When the etch step (*O)3Si(CF3) + HCl(g) → (*O)3SiCl + CHF3(g) (HCl replacing CF3) on α-cristobalite SiO2(101) with 4.9 single silanols per nm² (1.63 nm² cell) is calculated with HSE06-D3(BJ)//r2SCAN+rVV10 (remark: not checked against measurements), the reactant adsorption energy (negative if bound) is -0.30 eV, the E$_{rxn}$ (non-interacting products minus non-interacting reactants) is -1.38 eV, the reaction energy from separated reactants to adsorbed products is -1.70 eV and the E$_{des}$ of the gaseous product is 0.32 eV.

When the etch step (*O)2(*SiH)SiH + H2O2(g) → (*O)2SiH(OH) + *SiH(OH) (H2O2 breaking the Si-Si dimer bond; O inserted in two of its back bonds) on H-terminated Si(100)-(2×1), one H per dimer atom (lateral cell area of 1.18 nm²) is calculated with r2SCAN+rVV10 (remark: not checked against measurements), the adsorption energy before reaction (negative if bound) is -0.35 eV and the ΔE$_{rxn}$ (separated reactants → product) is -6.04 eV.

When the etch step (*Si)2(*SiCl)GeCl + Cl2(g) → (*Si)2GeCl2 + *SiCl2 (Cl2 breaking the Ge-Si dimer bond) on Si0.5Ge0.5(100)-(2×1), with one Cl on each dimer atom (at a site where one Ge atom starts bonded to Cl at 2.16, Si at 2.40, Si at 2.41, Si at 2.46 Å, 1.22 nm² cell) is calculated with HSE06-D3(BJ)//r2SCAN+rVV10 with a ωB97M-V cluster correction (remark: not checked against measurements; one random arrangement of the alloy), the adsorption energy before reaction (negative if bound) is -0.18 eV and the ΔE$_{rxn}$ (separated reactants → product) is -1.70 eV.

We ran rev-vdW-DF2//r2SCAN+rVV10 on the etch step *Hf + *OH + HBr(g) → *Hf-Br + H2O(g) (HBr turning OH into H2O) on amorphous HfO2 with 6.7 OH per nm² (1.19 nm² cell) (remark: not checked against measurements; one patch of a glass that a learned potential made) and found that its adsorption energy before reaction (negative if bound) is -0.45 eV, its energy of the separated products relative to the separated reactants is -0.54 eV, its reaction energy from the separated reactants to the separated products, at the best site found is -0.67 eV, its reaction energy from the separated reactants to the adsorbed products, before desorption is -1.06 eV and its E$_{des}$(product) is 0.53 eV.

We ran HSE06-D3(BJ)//r2SCAN+rVV10 with a ωB97M-V cluster correction on the reaction NH2* + aniline → NHPh* + NH3 (surface group's replacement) on NH$_2$/NH-terminated β-Si$_3$N$_4$(10$\bar{1}$0) (4.5 and 4.5 nm⁻², respectively) (periodic cell with a 1.32 nm² cross section) (remark: not checked against measurements) and found that its reactant adsorption energy (negative if bound) is -0.94 eV, its E$_{rxn}$ (non-interacting reactants to non-interacting products) is -0.13 eV, its reaction energy from isolated reactants to adsorbed products (before desorption) is -0.49 eV and its ΔE$_{des}$ (gaseous product) is 0.36 eV.

When the etch step *Zr + *OH + HCl(g) → *Zr-Cl + H2O(g) (HCl turning OH into H2O; once the site has reacted with 1 HCl) on bare ($\bar{1}$11) surface of monoclinic ZrO$_2$ (lateral cell area of 1.33 nm²) is calculated with rev-vdW-DF2//r2SCAN+rVV10 (remark: not checked against measurements), the adsorption energy before reaction (negative if bound) is -0.42 eV and the reaction energy from the separated reactants to the adsorbed products, before desorption is -0.80 eV.

We ran HSE06-D3(BJ)//r2SCAN+rVV10 on the reaction S-H* + Hf(NMe2)4 → S-Hf(NMe2)3* + HNMe2 (first ligand exchange) on SH/H-terminated Ge(100)-(2×1), one of each per dimer, with all SH groups on the same side of the dimer row (1.28 nm² slab cell) (remark: not checked against measurements; the reference surface relaxed to a lower form) and found that its adsorption energy before reaction (negative if bound) is -0.77 eV, its reaction energy with both reactants and products at infinite separation is -1.29 eV, its reaction energy from separated reactants to adsorbed products, before desorption is -1.69 eV and its energy required to desorb the gaseous product is 0.40 eV.